Simulation summary

δ-NbN(100) on top of Si2CN4(100) by r²SCAN+rVV10 (remark: this method failed a lab check: work of separation) → W_sep 1.64 J/m²